DFT results

amorphous InGaZnO4 (cooled at 3 K/ps), O atom (bonded to 1 In and 2 Zn; 3.77 Å from the defect) at an O vacancy (charge 0; the missing O was bonded to 1 In, 1 Ga and 2 Zn; nearest metals Zn at 1.7 Å, Ga at 1.8 Å, Zn at 2.3 Å, In at 2.4 Å and Zn at 2.9 Å)
functional: LAK on r²SCAN geometries
remark: such values missed their lab check; a learned potential made the glass
C_Q (e²qQ/h) of ¹⁷O: 3.24 MHz

amorphous Ga-Zn oxide (Ga:Zn = 5:1), O atom (bonded to 2 Ga and 1 Zn; 2.88 Å from the defect) at interstitial H (charge -1; as H on metal; nearest metals Ga at 1.7 Å, Ga at 2.0 Å, Ga at 2.5 Å, Zn at 2.9 Å and Ga at 3.1 Å)
functional: r²SCAN
remark: such values missed their lab check; a learned potential made the glass; usually not the lowest form at this charge
C_Q (e²qQ/h) of ¹⁷O: 3.38 MHz
η (EFG): 0.20

amorphous InGaZnO_x (In/Ga/Zn molar ratio 3/1/2), O atom (bonded to 3 In; 2.93 Å from the defect) at an O vacancy (charge 0; the missing O was bonded to 3 In and 1 Zn; nearest metals Zn at 1.6 Å, In at 1.9 Å, In at 2.5 Å, In at 2.9 Å and In at 3.1 Å)
functional: r²SCAN
remark: such values missed their lab check; a learned potential made the glass; it may ionize in a larger cell
C_Q (e²qQ/h) of ¹⁷O: 5.53 MHz
η (EFG): 0.48

amorphous In-Ga-Zn oxide (In:Ga:Zn = 5:1:6), O atom (bonded to 1 Ga and 2 Zn; to 1 In, 1 Ga and 1 Zn without the defect; 2.22 Å from the defect) at an O vacancy (charge 0; the missing O was bonded to 1 In, 1 Ga and 2 Zn; nearest metals Ga at 1.5 Å, In at 2.0 Å, Zn at 2.1 Å, Zn at 2.8 Å and Zn at 2.9 Å)
functional: LAK on r²SCAN geometries
remark: such values missed their lab check; a learned potential made the glass
C_Q (e²qQ/h) of ¹⁷O: 4.14 MHz

amorphous In-Ga-Zn oxide (In:Ga:Zn = 1:3:6), O atom (bonded to 1 In, 1 Ga and 2 Zn at 1.87 to 2.24 Å) (the higher in coupling of 2 such), defect-free, quenched sample 3
functional: HSE06 on r²SCAN geometries
remark: such values missed their lab check; a learned potential made the glass
C_Q (e²qQ/h) of ¹⁷O: 2.88 MHz

amorphous indium zinc oxide with an atomic In:Zn ratio of 1:5, O atom (bonded to 2 In and 2 Zn; to 2 In and 3 Zn without the defect; 2.44 Å from the defect) at an O vacancy (charge +2; the missing O was bonded to 3 In; nearest metals In at 2.1 Å, In at 2.3 Å, In at 2.9 Å, Zn at 2.9 Å and Zn at 3.1 Å)
functional: r²SCAN
remark: such values missed their lab check; a learned potential made the glass; includes a lasting rearrangement of the glass
C_Q (e²qQ/h) of ¹⁷O: -1.12 MHz
η (EFG): 0.45

amorphous InGaZnO_x (In/Ga/Zn molar ratio 2/2/1), O atom (bonded to 2 In, 1 Ga and 1 Zn; 3.35 Å from the defect) at interstitial H (charge -1; as a hydroxyl; nearest metals Ga at 2.3 Å, In at 2.5 Å, In at 2.7 Å, In at 2.9 Å and Zn at 3.2 Å)
functional: r²SCAN
remark: such values missed their lab check; a learned potential made the glass; metals trap two of the electrons, and in HSE06 such forms are almost never as stable as charge +1
C_Q (e²qQ/h) of ¹⁷O: 3.13 MHz
η (EFG): 0.47

amorphous InGaZnO_x (In/Ga/Zn molar ratio 1/2/1), O atom (bonded to 1 In, 1 Ga and 1 Zn at 1.83 to 2.16 Å), quenched, defect-free, sample ID 2
functional: HSE06 on r²SCAN geometries
remark: such values missed their lab check; a learned potential made the glass
C_Q (e²qQ/h) of ¹⁷O: 4.64 MHz

amorphous indium gallium oxide with an atomic In:Ga ratio of 3:1, O atom (bonded to 3 In; 3.47 Å from the defect) at an O vacancy (charge +2; the missing O was bonded to 2 In and 1 Ga; nearest metals In at 2.5 Å, In at 2.6 Å, Ga at 2.9 Å, Ga at 3.1 Å and In at 3.5 Å)
functional: LAK on r²SCAN geometries
remark: such values missed their lab check; a learned potential made the glass
C_Q (e²qQ/h) of ¹⁷O: 5.33 MHz